* AlH(CH3) adsorbed on Al-terminated θ-CuAl2(001) precovered with 6.8 I per nm², 1.46 nm² cell: RPBE//rev-vdW-DF2 (remark: the same calculation in rev-vdW-DF2 missed its lab check on clean surfaces; the surface itself rearranges; it binds differently on the clean surface) weakening of adsorption relative to the clean surface (positive if weaker) 0.00 eV
* 2H-molybdenum disulphide, Sn dopant on a Mo site ($\mathrm{Sn_{Mo}}$): HSE06 (-/2-) defect level below the bottom of the conduction band 0.41 eV